Simulation summary

Within vdW-DF-C09, a neutral Ti monovacancy in Ti$_3$Co$_3$GeSi$_2$ (P31m) (vs. pure elements, 27 atoms/cell) (remark: doubtful: it includes the strain energy of another functional's geometry) is found to have a defect formation energy of 3.26 eV.
A neutral Cr vacancy in MnCr2S4 (Fd-3m) (28-atom cell, from the pure elements) was studied in PBE (remark: doubtful: it includes the strain energy of another functional's geometry), where its defect formation energy equals 3.58 eV.
Within PET-OMat-S+D3(BJ) (machine-learned potential), a neutral S vacancy (site 3 of 4) in W3MoS8 (Imm2) (24-atom cell, from the pure elements) is found to have a defect formation energy of 3.58 eV.
A neutral Te monovacancy (next to 3 Bi and 3 Sb) in BiSbTe$_3$ (P-1) (vs. pure elements, 30 atoms/cell) was studied in r2SCAN+D4 (remark: doubtful: it includes the strain energy of another functional's geometry), where its defect formation energy equals 1.81 eV.
Within PBE+D3(BJ), a neutral Ge-on-Sn antisite defect in ordered Sn$_{0.5}$Ge$_{0.5}$O$_2$ (Cmmm) (vs. pure elements, 24 atoms/cell) (remark: doubtful: it includes the strain energy of another functional's geometry) is found to have a defect formation energy of -0.43 eV.
A neutral O interstitial in ordered AlP$_{0.4}$As$_{0.6}$ (R3m) (vs. pure elements, 40 atoms/cell) was studied in PBE+D3 (remark: doubtful: it includes the strain energy of another functional's geometry), where its defect formation energy equals -1.91 eV.
A neutral As-on-P antisite defect in Al$_3$PAs$_2$ (P3m1) (vs. pure elements, 24 atoms/cell) was studied in PBEsol, where its defect formation energy equals 0.25 eV.
Within PBE, a neutral O self-interstitial in CoZnO$_3$ (R-3) (vs. pure elements, 40 atoms/cell) is found to have a defect formation energy of 2.00 eV.
Within PBE, a neutral Zn-on-Te antisite defect in ZnTe (Te-rich case, periodic cell with 32 atoms) is found to have a defect formation energy of 4.57 eV.
Within revTPSS, a neutral As-on-Al antisite defect in In$_2$AlAs$_3$ (I-4m2) (vs. pure elements, 30 atoms/cell) (remark: doubtful: it includes the strain energy of another functional's geometry) is found to have a defect formation energy of 2.07 eV.
A neutral In-on-P antisite defect (next to 6 In) in In$_2$AlP$_3$ (P-3m1) (vs. pure elements, 24 atoms/cell) was studied in PBEsol, where its defect formation energy equals 0.60 eV.
A neutral In-on-As antisite defect in In$_2$Ga$_2$P$_3$As (Pmm2) (vs. pure elements, 32 atoms/cell) was studied in MACE-MPA-0 (machine-learned potential), where its defect formation energy equals 1.65 eV.
A neutral O interstitial in Ge (P-3m1) (36-atom cell, from the pure elements) was studied in LDA (remark: doubtful: it includes the strain energy of another functional's geometry), where its defect formation energy equals -1.81 eV.
A neutral Se-on-S antisite defect (next to 2 Pt and 1 Sn) in SnPtS$_3$Se (Ima2) (vs. pure elements, 24 atoms/cell) was studied in r²SCAN, where its defect formation energy equals 0.07 eV.
A neutral Se-on-S antisite defect in ordered ZnS$_{0.5}$Se$_{0.5}$ (P-4m2) ((001) biaxial strain ε = -0.8%, 32-atom cell, relative to the pure elements) was studied in PBEsol, where its defect formation energy equals 0.31 eV.
Within SevenNet-0 (machine-learned potential), a neutral Al vacancy in Fe2AlB2 (Cmmm) (25-atom cell, from the pure elements) is found to have a defect formation energy of 2.02 eV.